formula & case & functional & remark & log10 of the rate coefficient in s⁻¹ for crossing the barrier out of the adsorbed state at 800 °C \\
\hline
hydrogen-terminated Si(001)-2×1 surface & reaction Si2H6(g) + H* → SiH3* + SiH4(g) (exchange with a surface group; the molecule's Si atom gives one of its own H atoms to the leaving group, and takes the surface's) at a surface Si atom, cell cross-section 2.36 nm² parallel to the surface & transition-state theory on rev-vdW-DF2//r²SCAN+rVV10 & not checked against measurements & 4.5 \\